AgCuZrS3 (Pnma) / r2SCAN / volume per atom: 20.2 Å³ per atom
Zr2RhZn (P4/mmm) / r2SCAN / unscreened plasma energy of the conduction electrons: 4.70 eV / minimum principal-axis bare plasma energy ħω_p,min: 4.39 eV / lowest bulk plasmon energy: 14.07 eV / −ε1/ε2 at 633 nm: 0.30 / total solar absorptance of an opaque surface: 42 % / visible light transmittance of a 10 nm film: 28 %